Crystal, System, Functional, Remark, Energy of reaction with all species adsorbed separately [eV]
reaction IrCp(CO)2* + O* → Ir(cyclo[CCHCHCHCH])(CO)2* + OH* on Ir(100), -, r2SCAN+rVV10//rev-vdW-DF2, "this method puts whole depositions too far uphill; an adsorbate's ring lies on the surface, and has nearly left its metal", -0.73
the reaction HCOOH* → CHOH* + O* on Ru(0001) precovered with 2.0 CH2CHCHCH2 per nm², 1.02 nm² cell, rev-vdW-DF2, not checked against measurements; an adsorbed state may be short-lived, -0.41